Simulation summary

Formula, Symmetry, System, Theory, Remark, Result
Ga7BAs4Sb4, "Amm2, no. 38", -, GAM, -, calculated electronic gap between occupied and empty levels 0.103 eV
In4NAs3, P-4m2, "C substituting for N, 1 in 4", HSE06 hybrid DFT, -, calculated electronic gap between occupied and empty levels 0.000 eV
Sn2Ge2SSe7, "P3m1, no. 156", "V_{Se}^× (site 6 of 7), 36-atom cell", DFT-LDA, -, calculated electronic gap between occupied and empty levels 0.000 eV
TiPdSi, "Pnma, no. 62", "Nb_{Ti}, 1 in 8", r2SCAN meta-GGA, -, calculated electronic gap between occupied and empty levels 0.000 eV
Ga4Al4PAs7, "R3, no. 146", "Sn_{Al} (site 2 of 2), 1 in 8", DFT (PBEsol), -, calculated electronic gap between occupied and empty levels 0.000 eV
W2Mo3S6Se4, "Cm, no. 8", "V_{W}^× (next to 3 S and 3 Se), 30-atom cell", rVV10, "doubtful: the moment doesn't fit the electron count, so bands are partly filled on this k-mesh", calculated electronic gap between occupied and empty levels 0.000 eV
copper zinc tin sulfide (Cu2ZnSnS4), "I-42m, no. 121", "Ru_{Sn}, 1 in 4", DFT (PBEsol), -, calculated electronic gap between occupied and empty levels 0.018 eV
Ba3SiO, "Imma, no. 74", "As_{Si}, 1 in 6", GAM, -, calculated electronic gap between occupied and empty levels 0.000 eV
HgAs2, "P-3m1, no. 164", "Al_{Hg}, 11.1% Al", DFT-LDA, -, calculated electronic gap between occupied and empty levels 0.000 eV
MgZn3O4, Cc, "neutral Zn vacancy (site 2 of 3), 32-atom cell", DSH, -, calculated electronic gap between occupied and empty levels 1.760 eV; M_tot per cell 2 μ_B; largest atomic spin magnetic moment 0.783 μ_B
RbZn4As3, "P4/mmm, no. 123", -, WC, -, calculated electronic gap between occupied and empty levels 0.134 eV
ZnIn2S2Se2, "P1, no. 1", "P_{Se} (site 2 of 2), 1 in 10", DFT (PBEsol), -, calculated electronic gap between occupied and empty levels 0.192 eV
iron chlorine boracite (Fe3B7O13Cl), "R3c, no. 161", "V_{B}^× (site 3 of 3), 48-atom cell", HSE06 hybrid DFT, -, calculated electronic gap between occupied and empty levels 1.579 eV; M_tot per cell 27 μ_B; largest atomic spin magnetic moment 3.906 μ_B
Ba2SiO2S2, "P21/m, no. 11", "Cl_{S} (5-fold site), 1 in 8", DFT-LDA, -, calculated electronic gap between occupied and empty levels 0.567 eV
Ga2SeS, -, "Se_{Ga}^× (next to 1 Ga, 1 S and 2 Se) in a sheet, 32-atom cell", HSE06 hybrid DFT, -, calculated electronic gap between occupied and empty levels 1.083 eV; M_tot per cell 1 μ_B; largest atomic spin magnetic moment 0.403 μ_B
LiNbO3-type lithium tantalate, -, "Se_{Li}, 1 in 8", HSE06 hybrid DFT, -, calculated electronic gap between occupied and empty levels 0.000 eV; M_tot per cell 1 μ_B; largest atomic spin magnetic moment 0.404 μ_B